At the rev-vdW-DF2 level, CHOH adsorbed on the Ru(0001) surface with 1.9 preadsorbed EtCp ligands per nm² (supercell area of 1.59 nm²) (remark: an adsorbed state may be short-lived) shows a minimum adsorbate–surface C–Ru distance of 2.06 Å, a minimum adsorbate–surface O–Ru distance of 2.24 Å, an internal C-H bond length of the adsorbate of 1.11 Å, an internal C-O bond length of the adsorbate of 1.50 Å and an internal O-H bond length of the adsorbate of 0.98 Å.